Computed values

methylated amorphous SiO2 with 2.8 Si-CH3/nm² and 1.4 OH/nm² (model of SiOCH), reaction O-H* + RuCp2 → O-Ru(C5H5)* + CpH (RuCp2 = bis(cyclopentadienyl)ruthenium) at a full inhibitor layer of butylphosphonic acid (bound by BuPO3H2 + OH* → PC4H10O3* + H2O; 0.7 per nm²), 1.45 nm² slab cell, gas phase at 10 Pa by transition-state theory on ωB97M-V//r²SCAN+rVV10 (remark: not checked against measurements; one patch of a glass that a learned potential made; the slab may have a lower form; with estimated vibrations) → log10(k/s⁻¹) from the adsorbed state at 250 °C -15.1
H-covered Si(111), reaction Si3H8(g) + H* → SiH3* + Si2H6(g) (exchange with a surface group; the molecule's Si atom gives one of its own H atoms to the leaving group, and takes the surface's) at a surface Si atom, 1.15 nm² cell by r²SCAN+rVV10 → Si-Si internuclear distance across the new bond in the optimized product structure 2.34 Å, d(Si-H) of the new bond, product 1.49 Å
isolated neutral Ti–Br atom pair, interaction energy as a fraction of the bare internuclear repulsion, lowest state identified by scalar-relativistic r²SCAN (remark: not checked against measurements; r2SCAN's free Ti atom has a configuration that isn't the lowest in CCSD(T)) → screening function φ(0.9 Å) 0.0152, screening function φ(1 Å) 0.0108, screening function φ(1.1 Å) 0.00773, screening function φ(1.2 Å) 0.00556, screening function φ(1.3 Å) 0.00391, screening function φ(1.4 Å) 0.00265
one Sn atom on free-standing pristine monolayer GaSe, at the transition state for passing through by r²SCAN+rVV10 → perpendicular distance from the mid-plane of the sheet 0.00 Å, QTAIM charge of Sn 0.41 e, Hirshfeld magnetic moment of Sn 0.00 μB, total spin moment M_tot 0 μB, nearest-neighbor Sn–Se distance 2.68 Å, nearest-neighbor Sn–Ga distance 2.75 Å
gas-phase dissociation SiMe(OMe)3 → Si(OMe)3 + CH3 by B2GP-PLYP-D3(BJ)//ωB97X-D3(BJ) (remark: not checked against measurements) → bond dissociation energy D_0 4.05 eV
InGaZnO4 in a low-density amorphous state at 4.75 g/cm³, Ga atom (bonded to 4 O; 2.95 Å from the defect) at an O vacancy holding one H (charge +1; as H on metal; the missing O was bonded to 1 In, 2 Ga and 1 Zn; nearest metals Ga at 1.9 Å, Ga at 2.2 Å, In at 2.3 Å, Zn at 2.5 Å and Ga at 3.0 Å) by LAK on r²SCAN geometries (remark: such values missed their lab check; a learned potential made the glass) → ⁷¹Ga quadrupolar coupling constant C_Q -14.2 MHz
amorphous indium-zinc oxide (1:2 In:Zn), O atom (bonded to 1 In and 3 Zn at 1.94 to 2.14 Å) (the lower in coupling of 2 such), quenched sample no. 2, free of defects by r²SCAN with semicore states (remark: such values missed their lab check; a learned potential made the glass) → C_Q(¹⁷O) 2.89 MHz
CHNH* on tetragonal MoSi2(110) (Mo/Si termination) by optB88-vdW//rev-vdW-DF2 (remark: the same calculation in rev-vdW-DF2 missed its lab check) → energy of formation from CH4(g), NH3(g) and H2(g) 0.42 eV
thermal ALD of iridium on Ir(111) from cyclopentadienylbis(ethylene)iridium(I) with consecutive O2 and H2 pulses, doses: 10 Pa for 2 s then 100 Pa for 10 s then 100 Pa for 10 s, with 5 s purges by a mean-field microkinetic model on RPBE//rev-vdW-DF2 (worse than guessing on published processes) (remark: this model missed its lab check; the model has no sink for the precursor's carbon, so any that stays limits growth; etching; that may be false, as this functional puts deposition too far uphill; etching may be this functional's error) → net Ir atom uptake per ALD cycle at 100 °C -40 atoms/nm², net Ir atom uptake per ALD cycle at 200 °C -1300 atoms/nm², net Ir atom uptake per ALD cycle at 300 °C -12000 atoms/nm², net Ir atom uptake per ALD cycle at 400 °C -49000 atoms/nm²
AlN (space group P63mc), slip by 1/3[-12-10] on (10-10), between atomic planes 1.75 Å apart, under 3% compressive strain along the plane's normal, counting the work against that constant stress by PBEsol on r²SCAN geometries (remark: not checked against measurements) → unstable stacking fault energy γ_usf with relaxation only normal to the slip plane 2710 mJ/m²
4H-silicon carbide, point defect Si(i), 4H polytype, charge +3, spin 1/2, about C3v symmetry, nucleus: Si with 3 C at 1.83 Å and 6 Si at 2.36 to 2.37 Å, part of the defect and with the most spin by DD-PBE0 on HSE06 geometries (remark: this charge is never the stable one; the isotropic part lacks core polarization) → isotropic ²⁹Si hyperfine parameter A_iso -1040 MHz, A_dip(²⁹Si) (A∥ = A_iso + 2A_dip) -38.3 MHz
isolated neutral K–Ti atom pair, ΔE = E_pair − ΣE_atom, lowest electronic state identified by scalar-relativistic ωB97M-V (remark: not checked against measurements) → pair potential V(r) at r = 1.1 Å 57.82 eV, pair potential V(r) at r = 1.2 Å 39.73 eV, pair potential V(r) at r = 1.3 Å 27.51 eV, pair potential V(r) at r = 1.4 Å 19.02 eV, pair potential V(r) at r = 1.5 Å 13.09 eV, pair potential V(r) at r = 1.6 Å 8.992 eV
N2 interstitial in amorphous Ga-Zn oxide with a cation ratio of Ga:Zn = 1:1, void-adjacent site, q = 0 geometry: N2 molecule, no metal bond on one N, d(N–Zn) = 2.29 Å for the other, E_F = E_CBM, referenced to gas-phase N2 by DFT-HSE06 (remark: a learned potential made the glass; not checked against measurements; without dispersion; one site in one model) → formation energy of the defect in the 0 charge state 1.76 eV
trigonal Al3Cu2 (space group #164), point defect V(Al) by RPBE (remark: the same calculation in r2SCAN missed its lab check on diffusion in compounds; its lowest form is Cu vacancy plus Cu on Al's site) → defect formation energy (effective), E_f^eff, for the on-stoichiometry crystal at 300 °C 0.18 eV
HF* on Al-terminated RuAl(100) by RPBE//rev-vdW-DF2 (remark: the same calculation in rev-vdW-DF2 missed its lab check; some starts fell apart, so it may be short-lived) → chemisorption or physisorption energy (negative if bound) -0.16 eV
amorphous hydrogenated silicon with 10 at.% hydrogen content (simulated as H12Si108), reaction Si-Si + H2O → Si-OH + H-Si of one molecule with one Si-Si bond, at one 2.45 Å bond picked for a low transition state, with the attacked Si bonded to 1 H and 3 Si, and the leaving Si to 4 Si at angles of 109°, 119° and 122° to the bond by transition-state theory on r²SCAN+rVV10 (remark: not checked against measurements; a learned potential made the glass; some cells of the glass have a lower form; may be several orders of magnitude too high; no tunnelling or back reaction) → decadic logarithm of the rate in s⁻¹, normalised per bond, with the dissolved molecules in equilibrium with 1 bar of gas at 25 °C -7.4
oxygen vacancy after H addition in the near-interface region of Al2O3 (amorphous) on In2O3(001) (bixbyite), depth into In2O3 (bixbyite) from interface 1: 7.3 Å by DFT-r2SCAN (remark: one site in one model; the passivant doesn't stay bonded at the defect; not checked against measurements) → H binding energy at fixed charge state q = +2 (free-atom reference, positive = bound) 1.89 eV
pseudomorphic Ni overlayer on Os(0001), 1 ML by r²SCAN+rVV10 → electron work function 4.55 eV, closest film–substrate contact to Os, first film layer 2.54 Å, Bader charge per atom in the first layer 0.02 e, absolute Hirshfeld spin moment per atom of the top layer 0.77 μB, first moment of the top layer's d-projected DOS relative to E_F -1.71 eV
an antiparallel bilayer of SnSe2 in AbC AcB stacking, at -2% biaxial strain, sites lettered from the bottom, anions in capitals by HSE06 on r²SCAN+rVV10 geometries (remark: not checked against measurements) → VBM energy at 0.24 of the Γ→M path referenced to the vacuum level above -6.281 eV, VBM weight on layer 1 from the bottom 56 %, VBM weight on layer 2 from the bottom 44 %, conduction band edge at M with respect to the vacuum level above the slab -5.057 eV, layer-resolved CBM weight (layer 1, numbered bottom to top) 40 %, layer-resolved CBM weight (layer 2, numbered bottom to top) 60 %
B20 cobalt monosilicide (space group #198), at the r2SCAN equilibrium geometry by LAK + Boltzmann transport with a constant relaxation time (remark: the same calculation in r2SCAN missed its lab check on Hall coefficients for a constant mean free path; may not be converged) → ordinary Hall effect (OHE) coefficient at 295 K (weak field, negative for electrons) -117 ×10⁻¹⁰ m³/C
β-phase Si3N4(0001) covered by 6.0 OH and 6.0 NH per nm², reaction OH* + AcOH → OAc* + H2O (AcOH = acetic acid), supercell area of 1.50 nm² by optB88-vdW//r²SCAN+rVV10 (remark: r2SCAN+rVV10 missed its lab check on barriers; the slab has a lower form) → surface reaction barrier starting from the adsorbed state 1.77 eV, transition-state level, with the zero of energy at the separated reactants 0.94 eV
the reaction Al(N(CH3)2)(Cp)* → Al(N(CH3)2)* + (Cp)* on Al-terminated Al3Ti(110) by rev-vdW-DF2 (remark: this method missed its lab check; the saddle has no imaginary mode on a rigid slab) → intrinsic activation energy of the surface step, from the adsorbed reactant 0.94 eV
gas-phase reaction SnH2Et2 → SnHEt2 + H by PBE0-D3(BJ) → bond dissociation enthalpy (BDE) at 298 K 305.5 kJ mol⁻¹, reaction entropy at 298 K and 1 bar 122 J/(mol K)
gas-phase dissociative ionization e⁻ + SbMe2(NHMe) → SbMe2 + NHMe⁺ (rearranged) + 2 e⁻ by PBE0-D3(BJ)//ωB97X-D3(BJ) (remark: not checked against measurements) → thermochemical threshold at 0 K 8.48 eV
zinc-blende SiGe, point defect Fe(i), ordered alloy, lowest-energy configuration for each charge state by DFT-HSE06 (remark: not checked against measurements) → lowest eigenvalue of the elastic dipole tensor in charge state +1, with the Fermi level at the VBM (positive for lattice expansion) 3.5 eV, middle principal elastic dipole moment at charge +1, Fermi level at VBM (sign convention: positive expands the crystal) 3.5 eV, maximum principal elastic dipole, charge +1, E_F − E_VBM = 0 (positive for expansion) 4.7 eV
gaseous Bi(NH2)⁻, doublet, anion of: amidobismuth by ωB97X-D3(BJ) → Hirshfeld partial charge on bismuth -0.67 e, amido ligand charge (Hirshfeld) -0.33 e, integrated spin density on the Bi atom (Hirshfeld partitioning) 0.92, Hirshfeld spin density on the amido ligand 0.08
(31-40)-oriented 180° domain wall in BeO with the wurtzite structure, kinked IDB*, kink spacing 3½ cells, migrating by kink motion, -4% biaxial strain perpendicular to the polar axis by r²SCAN+rVV10 (remark: not checked against measurements; small changes of the gap are unreliable) → calculated energy gap (of a single domain, on the supercell's k-mesh) 9.0 eV, calculated energy gap (with the walls, on the supercell's k-mesh) 9.1 eV, VBM position relative to the single-domain VBM -0.04 eV, ΔE_CBM (vs. single domain) 0.01 eV
the gas-phase reaction CoI2 → CoI + I by PBE0-D3(BJ) (remark: spin-orbit coupling is treated only roughly) → R(Co-I_LG) in the reactant, LG = leaving group 2.408 Å, total WMBO to the leaving ligand 0.79, compliance-based force constant of the bond that breaks 177 N/m, total Bader charge of the departing ligand in the reactant complex -0.43 e, bond snapping energy (electronic, unrelaxed fragments) 319 kJ mol⁻¹
isolated neutral N–Si atom pair, lowest electronic state found, head-on collision, vs. center-of-mass energy by scalar-relativistic LDA (remark: not checked against measurements) → r_min(E = 1 eV) 1.190 Å, r_min(E = 3 eV) 1.156 Å, r_min(E = 10 eV) 1.070 Å, r_min(E = 30 eV) 0.929 Å, r_min(E = 100 eV) 0.693 Å, r_min(E = 300 eV) 0.4803 Å
the reaction cyclo[C(CCH3)CHCHCHCH]* → cyclo[C(CCH3)CCHCHCH]* + H* on Al/Ni-terminated NiAl(110) by optB88-vdW//rev-vdW-DF2 (remark: not checked against measurements) → surface reaction energy ΔE, each adsorbate in its own cell 0.01 eV
(-111) surface of β-ZrF4, reaction Zr* + 4 F* + HBr(g) → Zr vacancy + ZrF3Br(g) + HF(g) at a top Zr atom (originally bonded to 6 F), cell area 1.80 nm² by RPBE//r²SCAN+rVV10 (remark: r2SCAN+rVV10 missed its lab check on which materials etch) → overall reaction energy per removed atom 0.75 eV
gas-phase dissociation GeMe3(vinyl)⁺ → GeMe3⁺ + C2H3 by ωB97M-V//ωB97X-D3(BJ) (remark: not checked against measurements) → energy of dissociation at 0 K 1.08 eV